DFT results

Q: What does DFT (r2SCAN) give for N_C substitutional defect at a 90° Shockley partial with C core in silicon carbide (space group F-43m, No. 216) (Burgers vector 1/6⟨112⟩, line along ⟨110⟩, glide plane (111), core structure: glide set, with the double-period reconstruction, one defect per 12.3 Å of line)?
A: The nearest-neighbor distance of N in bulk, q = +1 is 1.91 Å and the Lowdin charge of N, bulk defect in charge state +1 is -0.86 e.

Task: estimate the r2SCAN+rVV10 result for polar orthorhombic (Pca21) HfO2 with Gd on 6.25% of the cation sites and compensating vacancies on 1.56% of the O sites (clamped to the polar phase's (001) plane at +1% biaxial strain, in its own lowest orientation, one quasi-random Hf30Gd2O63 cell) (remark: not checked against measurements).
Answer: relative energy with respect to the ferroelectric Pca2_1 film -5.7 meV per formula unit